Simulation summary

According to RPBE, a film with its surfaces parallel to the (100) planes of PtZnAl₄ (about 9 Å thick, with Tl for the outermost Al) has an average DOS within approximately ±0.2 eV of the Fermi level of 0.455 states/eV per atom.